| crystal | symmetry | theory | result |
|---|---|---|---|
| Mn3Ta2Se8 | Pbam | r²SCAN | mean Bader effective charge Q_B of Mn 0.94 e; mean Bader effective charge Q_B of Ta 1.63 e; mean Bader effective charge Q_B of Se -0.76 e |
| Mg4RhPtSn2 | P-6m2 | r²SCAN | mean Bader effective charge Q_B of Mg 1.53 e; mean Bader effective charge Q_B of Rh -2.76 e; mean Bader effective charge Q_B of Pt -2.79 e; mean Bader effective charge Q_B of Sn -0.29 e |
| Ca2Ir3AuGe4 | P-4m2 | r²SCAN | mean Bader effective charge Q_B of Ca 1.45 e; mean Bader effective charge Q_B of Ir -1.15 e; mean Bader effective charge Q_B of Au -0.63 e; mean Bader effective charge Q_B of Ge 0.30 e |
| Ba3P3O10Br | P212121 | r²SCAN | mean Bader effective charge Q_B of Ba 1.69 e; mean Bader effective charge Q_B of P 3.87 e; mean Bader effective charge Q_B of O -1.59 e; mean Bader effective charge Q_B of Br -0.78 e |
| PaSnN | P4/nmm | r²SCAN | mean Bader effective charge Q_B of Pa 2.18 e; mean Bader effective charge Q_B of Sn -0.57 e; mean Bader effective charge Q_B of N -1.61 e |
| YMgPd2 | Fm-3m | r²SCAN | mean Bader effective charge Q_B of Y 1.71 e; mean Bader effective charge Q_B of Mg 1.53 e; mean Bader effective charge Q_B of Pd -1.62 e |
| Ra2FePaO6 | Fm-3m | r²SCAN+U | mean Bader effective charge Q_B of Ra 1.62 e; mean Bader effective charge Q_B of Fe 1.92 e; mean Bader effective charge Q_B of Pa 2.84 e; mean Bader effective charge Q_B of O -1.33 e |
| CuAu3GaAl | P21/m | r²SCAN | mean Bader effective charge Q_B of Cu -0.01 e; mean Bader effective charge Q_B of Au -0.84 e; mean Bader effective charge Q_B of Ga 0.55 e; mean Bader effective charge Q_B of Al 1.96 e |
| Zn4GaAl4 | I4/mmm | r²SCAN | mean Bader effective charge Q_B of Zn -0.28 e; mean Bader effective charge Q_B of Ga -0.59 e; mean Bader effective charge Q_B of Al 0.42 e |
| YMg3Al8 | P3m1 | r²SCAN | mean Bader effective charge Q_B of Y 1.37 e; mean Bader effective charge Q_B of Mg 1.52 e; mean Bader effective charge Q_B of Al -0.74 e |
| BaLa4Al5 | P4/mmm | r²SCAN | mean Bader effective charge Q_B of Ba 1.03 e; mean Bader effective charge Q_B of La 1.10 e; mean Bader effective charge Q_B of Al -1.09 e |
| RbTlBeCl4 | P21/m | r²SCAN+rVV10 | mean Bader effective charge Q_B of Rb 0.86 e; mean Bader effective charge Q_B of Tl 0.78 e; mean Bader effective charge Q_B of Be 1.72 e; mean Bader effective charge Q_B of Cl -0.84 e |
| In2SnBi2 | C2/m | r²SCAN+rVV10 | mean Bader effective charge Q_B of In 0.14 e; mean Bader effective charge Q_B of Sn -0.02 e; mean Bader effective charge Q_B of Bi -0.13 e |
| Cr3Ni7 | C2/m | r²SCAN | mean Bader effective charge Q_B of Cr 0.76 e; mean Bader effective charge Q_B of Ni -0.33 e |
| AgScPaS4 | Imma | r²SCAN | mean Bader effective charge Q_B of Ag 0.50 e; mean Bader effective charge Q_B of Sc 1.87 e; mean Bader effective charge Q_B of Pa 2.25 e; mean Bader effective charge Q_B of S -1.16 e |
| Cs3PaSe3 | C2/m | r²SCAN+rVV10 | mean Bader effective charge Q_B of Cs 0.77 e; mean Bader effective charge Q_B of Pa 1.45 e; mean Bader effective charge Q_B of Se -1.26 e |
| cinnabar-type HgSe | P3221 | r²SCAN+rVV10 | mean Bader effective charge Q_B of Hg 0.42 e; mean Bader effective charge Q_B of Se -0.42 e |
| 2H-calcium digermanide | - | r²SCAN | mean Bader effective charge Q_B of Ca 1.38 e; mean Bader effective charge Q_B of Ge -0.69 e |
| SrPtAl | Pnma | r²SCAN | mean Bader effective charge Q_B of Sr 1.34 e; mean Bader effective charge Q_B of Pt -2.63 e; mean Bader effective charge Q_B of Al 1.29 e |
| C22H26CuF6N6O2Si | P-1 | r²SCAN+rVV10 | mean Bader effective charge Q_B of F -0.87 e |
| Ba3Pd | Imm2 | r²SCAN+rVV10 | mean Bader effective charge Q_B of Ba 0.61 e; mean Bader effective charge Q_B of Pd -1.83 e |
| Ti4FeIr | P4/mmm | r²SCAN | mean Bader effective charge Q_B of Ti 0.85 e; mean Bader effective charge Q_B of Fe -1.46 e; mean Bader effective charge Q_B of Ir -1.81 e |
| CsTl2Mn3Cl9 | R-3m | r²SCAN+U+rVV10 | mean Bader effective charge Q_B of Cs 0.87 e; mean Bader effective charge Q_B of Tl 0.82 e; mean Bader effective charge Q_B of Mn 1.44 e; mean Bader effective charge Q_B of Cl -0.76 e |
| MoRh7 | Fm-3m | r²SCAN | mean Bader effective charge Q_B of Mo 0.98 e; mean Bader effective charge Q_B of Rh -0.14 e |